hydroxylated (001) face of anatase-phase TiO₂ bearing 4.7 terminal OH groups per square nanometer, Ti atom (in Cl3Ti; bonded to 3 Cl, and to 2 O of the surface) of the adsorbed product of the step O-H* + TiCl4 → O-TiCl3* + HCl, adsorbed at an areal density of 0.78/nm² by HSE06 ΔSCF on r²SCAN+rVV10 geometries (remark: not checked against measurements; the real surface's full reconstruction is left out; the product may have lower forms; less sure for a transition metal in a compound) -> Ti 2p3/2 binding energy shift relative to Ti bonded to 4 Cl in gas-phase TiCl₄ -1.76 eV
clean TiN(100), Ti atom (bonded to 4 Br, and to N of the surface) of intact adsorbed TiBr4, adsorbed at an areal density of 0.86/nm² by PBEsol ΔSCF on r²SCAN+rVV10 geometries (remark: its lab check passed, but had no case like this; less sure for a transition metal in a compound) -> Ti 2p3/2 relative binding energy (substrate line set to zero) -0.03 eV